Simulation summary

crystal, symmetry, method, remark, mixing enthalpy with respect to I4/mmm Ba2BeN2 and I4/mmm Ca2BeN2 [meV atom⁻¹]
BaCaBeN2, "Cmcm, no. 63", PET-OMAD-S (machine-learned potential), doubtful: the cell and its end members may not have kept one structure, 86.34
Ba3CaBe2N4, Amm2, PET-OMAD-S (machine-learned potential), doubtful: the cell and its end members may not have kept one structure, 68.57